Calculated properties

With r2SCAN+rVV10, we obtain for monoclinic MgSiS3 [#11] a Bader partial charge averaged over Mg sites of 1.70 e, a Bader partial charge averaged over Si sites of 2.66 e and a Bader partial charge averaged over S sites of -1.45 e.
With r2SCAN, we obtain for orthorhombic Y6Ag5Ge [#65] a Bader partial charge averaged over Y sites of 1.60 e, a Bader partial charge averaged over Ag sites of -1.53 e and a Bader partial charge averaged over Ge sites of -1.93 e.
Calculations on Sr2Y2Ge2O [I4/mmm] with r2SCAN yield a Bader partial charge averaged over Sr sites of 1.37 e, a Bader partial charge averaged over Y sites of 1.69 e, a Bader partial charge averaged over Ge sites of -2.29 e and a Bader partial charge averaged over O sites of -1.53 e.
With r2SCAN, we obtain for orthorhombic Sc2CoNiAl4 [#38] a Bader partial charge averaged over Sc sites of 1.53 e, a Bader partial charge averaged over Co sites of -3.54 e, a Bader partial charge averaged over Ni sites of -3.26 e and a Bader partial charge averaged over Al sites of 0.94 e.
Calculations on ScMgCu2 [Fm-3m] with r2SCAN yield a Bader partial charge averaged over Sc sites of 1.50 e, a Bader partial charge averaged over Mg sites of 1.54 e and a Bader partial charge averaged over Cu sites of -1.52 e.
With r2SCAN, we obtain for ZnMoO4 [P2/c] a Bader partial charge averaged over Zn sites of 1.46 e, a Bader partial charge averaged over Mo sites of 2.85 e and a Bader partial charge averaged over O sites of -1.08 e.
With r2SCAN, we obtain for hexagonal Tm5Si3C [#193] a Bader partial charge averaged over Tm sites of 1.56 e, a Bader partial charge averaged over Si sites of -1.92 e and a Bader partial charge averaged over C sites of -2.06 e.
Calculations on orthorhombic TlBr2 [#52] with r2SCAN+rVV10 yield a Bader partial charge averaged over Tl sites of 0.90 e and a Bader partial charge averaged over Br sites of -0.45 e.